| formula | space group | method | volume [Å³ per atom] |
|---|---|---|---|
| PaNiTl | No. 216 | DFT (r2SCAN) | 22.0 |